First-principles data

crystal, case, functional, remark, "common logarithm of the fraction of sites occupied by the intact molecule at equilibrium at 250 °C, disregarding reactions"
"methylated a-SiO2 representing SiOCH, with surface densities of 2.8 nm⁻² for Si-CH3 and 1.4 nm⁻² for OH", "CF3C2H4SH adsorbed, at a gas pressure of 10 Pa, in a 1.45 nm² simulation cell", transition-state theory on ωB97M-V//r²SCAN+rVV10, not checked against measurements; one patch of a glass that a learned potential made; the slab may have a lower form, -7.0